Computed values

[PBEsol] monoclinic zinc diarsenide, Pt_Zn (site 2 of 2), substitution level 1/8: substitution energy = 0.6 eV